According to PBEsol on r²SCAN+rVV10 geometries, an isolated slab with 6 metal-atom layers built from bulk ferroelectric Pca21 HfO$_2$ in the (001) orientation (1 by 2 cell, polar axis c, positive face takes up 3 OH⁻ and negative face an equal number of H⁺ per 52 Å² cell) (remark: not checked against measurements; includes the effect of the field from its faces' net charge; rough, as the bare film leaves this phase) has a H$_2$O uptake energy of the bare film, normalised to the number of charge pairs placed on its faces (negative if favourable) of -1.538 eV.
At the scalar-relativistic Hartree-Fock level, the H + S system (two neutral atoms in free space) (lowest-energy state found, with respect to the isolated atoms) (remark: not checked against measurements) shows an interatomic potential at 0.25 Å of 270.9 eV, an interatomic potential at 0.3 Å of 192.8 eV, an interatomic potential at 0.35 Å of 142.8 eV, an interatomic potential at 0.4 Å of 107.8 eV, an interatomic potential at 0.45 Å of 81.81 eV and an interatomic potential at 0.5 Å of 61.97 eV.